First-principles data

the reaction SiH2Cl* → SiHCl* + H* on Ru(0001)
functional: optB88-vdW//rev-vdW-DF2
remark: not checked against measurements
reaction energy at infinite separation of the adsorbed species: -0.20 eV